{"compound": "Ag2CdSnSe3S", "space_group": "Cm", "system": "(11-2) surface", "method": "r²SCAN+rVV10", "surface energy γ [J/m2]": 0.48}